We ran r²SCAN on HSE06 geometries on Sc_Zr-Cl_O in monoclinic ZrO2 (charge +1, spin 1/2, on the O site with 3 Zr at a mean 2.09 Å, about C1 symmetry, nucleus: Zr with 7 O at 2.04 to 2.27 Å, 2.18 Å from the atom with the most spin) (remark: this charge is never the stable one) and found that its quadrupole coupling eQVzz/h of ⁹¹Zr is 12.7 MHz and its net spin on the atom (in its Voronoi cell) is -0.014 electrons.